Computed values

Crystal; Case; Theory; Remark; Site-to-site standard deviation of the formation energy in charge state +2 [eV]
oxygen vacancy in amorphous InGaZnO₄; EF − E_CBM = 0, Δμ = 0 with respect to ½O₂; DD-PBE0; "a learned potential made the glass; not checked against measurements"; 0.60